Computed values

With r2SCAN shifted to the HSE06 gap, we obtain for CaAgScS3 in Cmcm a refractive index along the a axis at 589 nm of 2.87, a refractive index at 589 nm for light polarized along b of 2.77 and a n (E ∥ c, λ = 589 nm) of 2.84.
With r2SCAN+rVV10 shifted to the HSE06 gap, we obtain for InIBr in C2, no. 5 a refractive index along the a axis at 589 nm of 2.13, a refractive index at 589 nm for light polarized along b of 2.26 and a refractive index at 589 nm normal to the ab plane of 2.38.
Calculations on Li2VO2(PO4) in Pna21, no. 33 with r2SCAN shifted to the HSE06 gap yield a refractive index along the a axis at 589 nm of 1.89, a refractive index at 589 nm for light polarized along b of 1.96 and a n (E ∥ c, λ = 589 nm) of 1.89.
With r2SCAN+U shifted to the HSE06 gap, we obtain for HfGeMoO6 in P42nm a RI at 589 nm (polarization ⊥ c) of 2.22 and a n (E ∥ c, λ = 589 nm) of 2.12.
Calculations on LiVO2 in C2/m, no. 12 with r2SCAN+U shifted to the HSE06 gap yield a refractive index (589 nm, 9° from c) of 1.96, a refractive index nearly perpendicular to (100) at a wavelength of 589 nm of 2.17 and a refractive index at 589 nm for light polarized along b of 2.61.
With r2SCAN+rVV10 shifted to the HSE06 gap, we obtain for Rb2LiNbS4 in P-1, no. 2 a refractive index for 589 nm light polarised at an angle of 24° to the a-axis of 2.22, a refractive index at 589 nm nearly normal to the ab plane of 2.25 and a 589 nm refractive index along an indicatrix axis inclined at 16° to b of 2.27.
Calculations on Cs2HgSBr6 in I4/mmm, no. 139 with r2SCAN+rVV10 shifted to the HSE06 gap yield a RI at 589 nm (polarization ⊥ c) of 2.83 and a n (E ∥ c, λ = 589 nm) of 3.07.
Calculations on KNa2CuF8 in P-1, no. 2 with r2SCAN shifted to the HSE06 gap yield a refractive index at 589 nm for light polarized along b of 0.14, a refractive index at 589 nm normal to the ab plane of 1.78 and a refractive index for 589 nm light polarised at an angle of 9° to the a-axis of 1.93.
With r2SCAN+U+rVV10 shifted to the HSE06 gap, we obtain for CsCo2PdBr8 in R-3 a RI at 589 nm (polarization ⊥ c) of 2.54 and a n (E ∥ c, λ = 589 nm) of 2.22.
Calculations on CS2 (carbon disulfide) in Cmce, no. 64 with r2SCAN+rVV10 shifted to the HSE06 gap yield a refractive index along the a axis at 589 nm of 1.69, a refractive index at 589 nm for light polarized along b of 2.40 and a n (E ∥ c, λ = 589 nm) of 2.55.
With r2SCAN shifted to the HSE06 gap, we obtain for Ag2AuPS4 in Fmm2 a refractive index along the a axis at 589 nm of 2.92, a refractive index at 589 nm for light polarized along b of 2.71 and a n (E ∥ c, λ = 589 nm) of 2.69.
With r2SCAN+U shifted to the HSE06 gap, we obtain for Li2Ni3TeO8 in C2/m, no. 12 a refractive index (589 nm, 47° from c) of 2.21, a refractive index at 589 nm for light polarized along b of 2.64 and a refractive index for 589 nm light polarised at an angle of 12° to the a-axis of 2.84.
With r2SCAN+rVV10 shifted to the HSE06 gap, we obtain for C6H16Cl2N2Pd in Cc, no. 9 a refractive index at 589 nm for light polarized along b of 1.72, a refractive index at 589 nm nearly normal to the ab plane of 1.74 and a refractive index for 589 nm light polarised at an angle of 9° to the a-axis of 1.80.
With r2SCAN shifted to the HSE06 gap + spin-orbit coupling, we obtain for Ca2YPaSb4 in P2/m, no. 10 a refractive index nearly perpendicular to (100) at a wavelength of 589 nm of 3.19, a refractive index at 589 nm for light polarized along b of 3.42 and a refractive index (589 nm, 8° from c) of 3.19.
With r2SCAN+U shifted to the HSE06 gap, we obtain for Ba3MnSb2O9 in C2/c, no. 15 a refractive index at 589 nm for light polarized along b of 2.00, a refractive index for 589 nm light polarised at an angle of 8° to the a-axis of 2.00 and a refractive index at 589 nm nearly normal to the ab plane of 2.01.
Calculations on KSrPuCl6 in P-31c, no. 163 with r2SCAN+rVV10 shifted to the HSE06 gap yield a RI at 589 nm (polarization ⊥ c) of 1.62 and a n (E ∥ c, λ = 589 nm) of 1.59.
With r2SCAN shifted to the HSE06 gap, we obtain for LiCm(CO3)2 in C2/c, no. 15 a refractive index (589 nm, 8° from c) of 1.65, a refractive index at 589 nm for light polarized along b of 1.78 and a refractive index nearly perpendicular to (100) at a wavelength of 589 nm of 1.80.
With r2SCAN+rVV10 shifted to the HSE06 gap, we obtain for LiCeEuSe3 in Cmcm, no. 63 a refractive index along the a axis at 589 nm of 2.19, a refractive index at 589 nm for light polarized along b of 2.25 and a n (E ∥ c, λ = 589 nm) of 2.26.
With r2SCAN shifted to the HSE06 gap + spin-orbit coupling, we obtain for BaPtF in R-3m, no. 166 a RI at 589 nm (polarization ⊥ c) of 3.72 and a n (E ∥ c, λ = 589 nm) of 2.41.
Calculations on NbSe2IBr in P-1, no. 2 with r2SCAN+rVV10 shifted to the HSE06 gap yield a refractive index (589 nm, 16° from c) of 2.71, a refractive index nearly perpendicular to (100) at a wavelength of 589 nm of 3.02 and a 589 nm refractive index along an indicatrix axis inclined at 9° to b of 3.10.
Calculations on Cs3Pb2I3Br4 in Immm, no. 71 with r2SCAN shifted to the HSE06 gap + spin-orbit coupling yield a refractive index along the a axis at 589 nm of 2.27, a refractive index at 589 nm for light polarized along b of 2.74 and a n (E ∥ c, λ = 589 nm) of 2.26.
With r2SCAN shifted to the HSE06 gap + spin-orbit coupling, we obtain for TlPb3Br7 in C2/m a refractive index (589 nm, 18° from c) of 2.46, a refractive index for 589 nm light polarised at an angle of 35° to the a-axis of 2.53 and a refractive index at 589 nm for light polarized along b of 2.68.
With r2SCAN shifted to the HSE06 gap, we obtain for KBiF6 (potassium hexafluorobismuthate) in P42/mcm, no. 132 a RI at 589 nm (polarization ⊥ c) of 1.49 and a n (E ∥ c, λ = 589 nm) of 1.48.
Calculations on Sr2AgZnF8 in P-1 with r2SCAN shifted to the HSE06 gap yield a 589 nm refractive index along an indicatrix axis inclined at 44° to b of 1.48, a refractive index for 589 nm light polarised at an angle of 45° to the a-axis of 1.58 and a 589 nm refractive index along an indicatrix axis inclined at 46° to b of 1.60.